First-principles data

monoclinic hafnium oxide in No. 14, Sc substitutional on Hf (ScHf), total magnetization (μB): 2 for q = +1, 1 for q = 0 / HISS (remark: the same atoms are lower as another defect; the host also self-traps holes; from an extrapolated curve; such barriers missed their lab check, and real ones can be far lower) / classical capture barrier from the configuration-coordinate curves (hole capture at charge 0): 0.07 eV / Marcus capture barrier (hole capture at charge 0): 0.07 eV